Computed values

SiO2 (Ibam); HSE06; calculated E$_{g}$ 7.70 eV; vs observed: SiO2 (quartz, P3121): band gap = 9.0 eV (approximate)
orthorhombic TlMn$_{2}$InTe$_{4}$ (Ima2); HSE06; calculated E$_{g}$ 2.03 eV
Cs3In2BiAs2 (Cmce); HSE06; calculated E$_{g}$ 0.81 eV
triclinic K$_{2}$SiS$_{4}$ (P$\bar{1}$); HSE06; calculated E$_{g}$ 3.60 eV
TlScSe2 (P63/mmc); HSE06; calculated E$_{g}$ 1.15 eV
triclinic BeZr$_{6}$Cl$_{12}$ (P$\bar{1}$); HSE06; calculated E$_{g}$ 1.69 eV
trigonal KAl$_{2}$GeAs (P3m1); HSE06; calculated E$_{g}$ 0.72 eV
orthorhombic Ac$_{2}$Ge$_{2}$O$_{7}$ (P2$_{1}$2$_{1}$2$_{1}$); HSE06; calculated E$_{g}$ 5.44 eV
rhombohedral Sc$_{5}$Hf$_{3}$N$_{8}$ (R$\bar{3}$m); r2SCAN; calculated E$_{g}$ 0.00 eV
monoclinic YAlSe$_{2}$Cl$_{2}$ (P2/c); HSE06; calculated E$_{g}$ 4.19 eV
monoclinic ScS$_{2}$ (C2/m); HSE06; calculated E$_{g}$ 1.53 eV
monoclinic GaV$_{3}$O$_{9}$ (C2/c); HSE06; calculated E$_{g}$ 3.95 eV
cubic Cs$_{2}$PtSn$_{12}$ (Fm$\bar{3}$); HSE06; calculated E$_{g}$ 1.19 eV
Co2BeB2 (Cmmm); r2SCAN; calculated E$_{g}$ 0.00 eV
TlAuS (Pmma); r2SCAN; calculated E$_{g}$ 0.27 eV
monoclinic Ga$_{3}$GeO$_{6}$ (Cm); r2SCAN; calculated E$_{g}$ 0.00 eV
monoclinic Mg$_{2}$GeS$_{3}$ (P2$_{1}$/c); HSE06+D3; calculated E$_{g}$ 1.25 eV
hexagonal Mg$_{2}$In (P$\bar{6}$2m); r2SCAN; calculated E$_{g}$ 0.00 eV; vs observed: band gap = 0 eV (a metal, no gap)
monoclinic MgAl(BO$_{3}$)(CO$_{3}$) (P2/c); HSE06; calculated E$_{g}$ 6.51 eV
monoclinic Mg$_{2}$GaSbN$_{4}$ (Pc); HSE06; calculated E$_{g}$ 2.89 eV
orthorhombic sodium aluminum dioxide (Pbca); HSE06; calculated E$_{g}$ 5.71 eV
trigonal Ag$_{2}$TiS$_{3}$ (P31m); DD-r²SCANH with spin-orbit coupling; calculated E$_{g}$ 1.18 eV
triclinic molybdic anhydride (P$\bar{1}$); r²SCANh; calculated E$_{g}$ 2.70 eV; vs observed: MoO3 (Pnma): optical gap = 3.05 eV
tetragonal zinc tantalate (P4$_{2}$/nmc); r²SCANh; calculated E$_{g}$ 4.25 eV; vs observed: ZnTa2O6 (Pbcn): band gap = 4.36 eV